First-principles data

- CoPt$_{2}$Ni$_{5}$ intermetallic (I4/mmm), -1.5% uniaxial strain along [001]: PBEsol+DMFT largest persistent d-electron local moment in the paramagnet 1.589 μ_B, maximum short-time (τ = 0) d-shell moment 1.860 μ_B
- copper iron sulfide CuFeS$_{2}$ (P$\bar{4}$m2): PBEsol+DMFT largest persistent d-electron local moment in the paramagnet 1.529 μ_B, maximum short-time (τ = 0) d-shell moment 2.294 μ_B, quasiparticle mass enhancement 2.484
- ErZrCo$_{2}$ intermetallic (Fm$\bar{3}$m), +3% biaxial strain in the (110) plane: PBEsol+DMFT largest persistent d-electron local moment in the paramagnet 0.409 μ_B, maximum short-time (τ = 0) d-shell moment 1.480 μ_B, quasiparticle mass enhancement 1.690
- cubic SrVO$_{3}$ (Pm$\bar{3}$m): PBEsol+DMFT largest persistent d-electron local moment in the paramagnet 0.398 μ_B, maximum short-time (τ = 0) d-shell moment 1.577 μ_B, quasiparticle mass enhancement 1.631